With HSE06-D3(BJ)//r²SCAN+rVV10, we obtain for the reaction O-[C3H9Si]* + Ir(MeCp)(chd) → O-Ir(chd)* + [C3H9Si]MeCp (Ir(MeCp)(chd) = (1,3-cyclohexadiene)(methylcyclopentadienyl)iridium) at a full inhibitor layer of (dimethylamino)trimethylsilane (bound by SiMe3(NMe2) + H* → SiC3H9* + C2H7N; 0.7 per nm²) on amorphous SiO2 with a methylated surface, used as a model of SiOCH, having 2.8 Si-CH3 and 1.4 OH per square nanometer (1.45 nm² surface unit cell) (remark: not checked against measurements; one patch of a glass that a learned potential made; the slab may have a lower form) a reaction energy to the adsorbed products, relative to the separated reactants of 2.60 eV and an E(separated products) − E(separated reactants) of 2.74 eV.